Relaxed structures from a DFT study of Mo on Mg's site in MgZnO2 (Pmc21)

They can include metastable forms and reference structures, such as a clean host or a free molecule. Learned potentials proposed many of the starting structures, and made any amorphous part.

A periodic cell (Mg15MoO32Zn16, net moment 4 μB), relaxed in HSE06 with forces of up to 0.14 eV/Å left:
64
Lattice="-6.5291 5.614 5.1527 -6.5291 5.614 -5.1527 -6.5291 -5.614 5.1527" pbc="T T T"
Mg -6.553 4.666 -2.522
O -8.179 3.731 -1.98
O -4.913 3.739 -1.997
O -9.802 6.529 -1.971
Mg -9.655 0.911 -0.062
Zn -11.389 3.885 -0.064
Mg -6.497 0.937 -0.018
Mg -3.305 0.901 -0.029
Zn -8.158 3.738 0.01
Zn -4.909 3.726 -0.002
Mg -9.793 6.606 0
Zn -11.451 9.381 0.003
Mo -12.825 1.074 0.274
O -11.118 2.026 0.536
O -4.889 1.848 0.586
O -8.096 1.854 0.584
O -13.068 4.681 0.59
O -9.766 4.743 0.594
O -6.526 4.656 0.638
O -11.449 7.493 0.575
O -13.168 10.284 0.619
Mg -9.81 -0.962 2.573
Mg -6.548 -0.967 2.554
Mg -3.261 -0.95 2.563
Zn -14.673 1.831 2.618
Zn -11.446 1.834 2.634
Zn -8.165 1.85 2.565
Zn -4.903 1.855 2.572
Mg -13.065 4.636 2.567
Mg -9.805 4.645 2.557
Mg -6.541 4.648 2.612
Zn -14.669 7.477 2.553
Zn -11.433 7.476 2.56
O -4.9 -1.847 3.13
O -14.699 3.727 3.149
O -16.286 6.502 3.138
O -8.177 -1.867 3.17
O -9.793 0.905 3.183
O -6.532 0.901 3.17
O -11.433 3.731 3.156
O -8.183 3.732 3.154
O -4.908 3.735 3.179
O -13.052 6.511 3.163
O -9.815 6.515 3.163
O -13.082 0.891 3.321
Zn -8.17 -1.899 5.144
Mg -6.539 0.95 5.137
Zn -14.694 3.725 5.14
Zn -11.454 3.713 5.146
Zn -8.241 3.707 5.128
Mg -9.796 0.92 5.158
Mg -13.066 0.936 5.281
O -8.232 -3.82 5.738
O -9.794 -0.957 5.745
O -8.169 1.84 5.726
O -16.328 4.685 5.749
O -13.074 4.684 5.736
O -9.834 4.669 5.749
O -14.707 1.878 5.77
O -11.405 1.851 5.752
Mg -9.806 -0.988 7.714
Zn -11.391 1.868 7.742
Zn -14.7 1.857 7.763
O -13.041 0.93 8.266

A periodic cell (Mg15MoO32Zn16, net moment 4 μB), relaxed in DD-RSH-CAM:
64
Lattice="-6.5291 5.614 5.1527 -6.5291 5.614 -5.1527 -6.5291 -5.614 5.1527" pbc="T T T"
Mg -6.526 4.627 -2.47
O -8.179 3.736 -1.978
O -4.874 3.735 -1.977
O -9.776 6.531 -1.983
Mg -9.806 0.968 -0.008
Mg -6.526 0.955 -0.014
Mg -3.245 0.968 -0.008
Zn -8.172 3.724 0.009
Zn -4.88 3.724 0.009
Zn -11.43 3.809 -0.021
Mg -9.764 6.546 -0.012
Zn -11.341 9.262 -0.041
Mo -13.055 0.704 0.259
O -8.165 1.839 0.58
O -4.887 1.839 0.58
O -11.418 1.959 0.604
O -13.055 4.727 0.605
O -9.778 4.7 0.606
O -6.526 4.652 0.58
O -11.393 7.419 0.582
O -13.056 9.983 0.662
Mg -6.527 4.633 2.545
Mg -9.8 -0.947 2.567
Mg -6.526 -0.941 2.565
Mg -3.253 -0.947 2.566
Zn -8.165 1.846 2.562
Zn -4.885 1.846 2.562
Zn -14.664 1.884 2.631
Zn -11.444 1.885 2.632
Mg -13.055 4.68 2.57
Mg -9.79 4.673 2.57
Zn -14.697 7.472 2.572
Zn -11.414 7.472 2.572
O -8.161 -1.834 3.147
O -4.891 -1.835 3.147
O -8.168 3.733 3.142
O -4.884 3.733 3.142
O -9.804 0.918 3.17
O -6.525 0.923 3.179
O -14.685 3.778 3.169
O -11.425 3.779 3.17
O -16.327 6.535 3.187
O -13.055 6.543 3.174
O -9.783 6.535 3.186
O -13.053 0.91 3.282
Zn -8.151 -1.803 5.132
Mg -9.817 0.933 5.14
Mg -6.526 0.963 5.149
Zn -8.241 3.648 5.112
Zn -14.683 3.765 5.157
Zn -11.428 3.765 5.157
Mg -13.055 0.949 5.252
O -8.187 1.805 5.734
O -14.706 1.886 5.727
O -11.404 1.887 5.728
O -16.338 4.709 5.75
O -9.773 4.71 5.749
O -8.163 -3.653 5.756
O -9.803 -0.913 5.759
O -13.056 4.712 5.755
Mg -9.792 -0.941 7.722
Zn -14.688 1.883 7.728
Zn -11.423 1.881 7.73
O -13.057 0.901 8.144

A periodic cell (Mg15MoO32Zn16, charge +4), relaxed in r2SCAN with forces of up to 0.33 eV/Å left:
64
Lattice="-6.5291 5.614 5.1527 -6.5291 5.614 -5.1527 -6.5291 -5.614 5.1527" pbc="T T T"
Mg -9.787 4.676 -2.579
Mg -6.526 4.616 -2.421
O -8.183 3.743 -2.004
O -4.869 3.741 -2.005
O -9.798 6.535 -1.976
Zn -11.42 3.945 -0.06
Zn -11.189 9.214 -0.068
Mo -13.053 0.924 0.018
Mg -9.699 0.932 -0.021
Mg -3.353 0.932 -0.02
Mg -6.526 0.991 0.013
Zn -8.164 3.737 -0.018
Zn -4.888 3.736 -0.019
Mg -9.795 6.53 0
Mg -13.055 6.595 0.012
O -11.55 1.776 0.515
O -8.161 1.887 0.608
O -4.89 1.887 0.609
O -13.055 4.69 0.612
O -9.786 4.67 0.602
O -6.526 4.714 0.554
O -11.409 7.451 0.614
O -13.055 10.472 0.614
Mg -6.526 4.515 2.485
Mg -9.795 -0.937 2.574
Mg -6.527 -0.935 2.551
Zn -8.139 1.853 2.577
Zn -4.915 1.854 2.577
Mg -13.055 4.682 2.588
Mg -9.781 4.653 2.56
Zn -14.663 7.471 2.603
Zn -11.447 7.471 2.6
Zn -14.722 1.898 2.83
Zn -11.389 1.899 2.828
O -13.055 0.925 3.108
O -14.692 3.771 3.149
O -11.419 3.771 3.149
O -8.147 -1.873 3.163
O -4.907 -1.873 3.164
O -9.783 0.922 3.177
O -6.527 0.913 3.203
O -8.154 3.756 3.182
O -4.898 3.757 3.181
O -16.339 6.52 3.188
O -13.055 6.536 3.199
O -9.771 6.519 3.188
Zn -8.161 -1.67 5.092
Mg -13.055 0.958 5.134
Zn -8.388 3.6 5.086
Zn -14.65 3.797 5.141
Zn -11.461 3.797 5.141
Mg -9.787 0.917 5.154
O -8.027 -3.841 5.664
O -14.687 1.873 5.688
O -11.424 1.873 5.689
O -9.795 -0.943 5.754
O -8.172 1.837 5.768
O -16.312 4.713 5.762
O -13.055 4.726 5.751
O -9.797 4.712 5.762
Zn -14.922 1.99 7.594
Zn -11.192 1.989 7.595
Mg -9.8 -0.96 7.712
O -13.055 0.826 8.544
